formula & case & theory & remark & result \\
\hline
hydroxylated α-cristobalite SiO$_2$(101) (single silanols, 4.9 OH/nm²) & reaction O-GaMe2* + H → O-GaMe(CH2)* + H2 (hydrogen abstraction by a radical; following O-H* + GaMe3 → O-GaMe2* + CH4; the grafted Ga is bonded to one O and one OH of the surface), 1.63 nm² cell & r2SCAN+rVV10 & - & highest occupied orbital energy E$_{HOMO}$ of the reacted slab (vacuum level at zero, any gaseous product desorbed) -5.99 eV; lowest unoccupied orbital energy of the slab on the vacuum scale after the step, once any gaseous product has left -2.87 eV; post-step minus pre-step surface dipole moment per cell (outward positive, any released gas excluded) 0.00 e Å \\
otherwise H-terminated Si(001)-(2×1) & reaction InCl3(g) → InCl2* + Cl* (dissociative adsorption) at the two atoms of one dimer (bare Si and bare Si), 2.36 nm² cell & r2SCAN+rVV10 & its k-points omit Γ, so the gap may be too wide & slab HOMO energy vs. vacuum before reaction -5.15 eV; lowest unoccupied eigenvalue of the slab prior to the step (E$_{vac}$ = 0) -3.98 eV \\